(10-10)-oriented Mg2Pb surface (space group No. 164), 14.7 Å film; r²SCAN; surface energy per unit area: 0.53 J m-2
(111)-oriented AuCu3-type YSn3 surface (space group No. 221), 10.7 Å film; GGA-PBEsol; theoretical band gap: 0.00 eV
Ni2Al5 (space group P63/mmc), Pt substituting for Ni (9-fold site), 1 in 8; r2SCAN+rVV10 (remark: doubtful: it includes the strain energy of another functional's geometry); substitution energy E_sub: -0.71 eV
ordered Hf0.5Ti0.5Si2 (space group No. 38), Ga-for-Si substitution (GaSi) (site 3 of 4), 25% Ga; GGA-PBEsol; near-Fermi-level density of states (DOS, window half-width ≈ 0.4 eV): 0.292 states/eV per atom
Mg3CuCl8 (space group No. 10), 2D form, 2 layers; PBE+D3(BJ); theoretical band gap: 0.00 eV
As2Se3 (space group C2/m), neutral Se vacancy (site 1 of 3), 30-atom cell; PBE+D3(BJ); average nearest-neighbor outward relaxation at the defect site: -0.160 Å; maximum change in position of a host atom: 0.658 Å
CoIrGa6 (space group No. 31); MACE-MPA-0 (machine-learned potential); E_form: -0.33 eV atom⁻¹
ordered Hf0.5Zr0.5O2 (space group No. 119), neutral O self-interstitial (O_{i}), 30-atom cell; r2SCAN+D3(BJ); theoretical largest energy gap near the Fermi level: 4.830 eV; theoretical gap between the highest occupied and lowest unoccupied levels: 4.830 eV
ordered In0.5Ga0.5As, (100)-oriented film, about 12 Å thick ({11-20} on the underlying hexagonal axes), with Sb for the outermost As; PBE+D4; valence band maximum below the vacuum level: 4.85 eV
CsPbIClBr (space group Pmmm); SCAN (remark: doubtful: it includes the strain energy of another functional's geometry); alloy formation enthalpy from the P4/mmm parent compounds CsPbCl2Br and CsPbI2Br: 6.93 meV atom⁻¹
(110)-oriented ordered Sc0.5Al0.5N surface (space group No. 123), 6.4 Å film; GGA-PBEsol; valence band maximum below the vacuum level: 3.64 eV
ordered PtGe0.5Si0.5 (space group No. 6), neutral Ge-on-Si antisite defect (GeSi) (site 4 of 4), 32-atom cell, from the pure elements; rev-vdW-DF2 (remark: doubtful: it includes the strain energy of another functional's geometry); E_form: 0.54 eV